Simulation summary

formula	space group	case	functional	remark	CBM effective mass [m₀]	experiment
Ti₃Pt₂NiSi₃	#156	+1% uniaxial strain parallel to [112̄0]	LAK	doubtful	2.24	-
CaN6	P21/m	-	r2SCAN	-	1.93	-
zinc telluride	-	under +1.2% shear between [110] and [001]	MS-B86bl	-	0.09	unstrained ZnTe (F-43m): electron mass 0.12 m_e (average weighted mass)
MgZn₄S₄Te	#44	-	LDA	-	0.15	-
Sr₂CdH₆	#164	lattice parameters set to Sr₂MgH₆ values	PBEsol	-	0.34	-
Mg₂HgZnS₄	#8	lattice parameters set to Cd₂HgZnS₄ values	r2SCAN	-	0.18	-
zinc-blende magnesium selenide	-	under +1.12% shear between [001] and [110]	WC	-	0.18	-
ScInO3	P2/m	-	HSE06	-	0.55	-